Simulation summary

## MoTi2(001) slab (I4/mmm), 4.7 Å film
HSE06 hybrid DFT results
E_vac − EF: 3.32 eV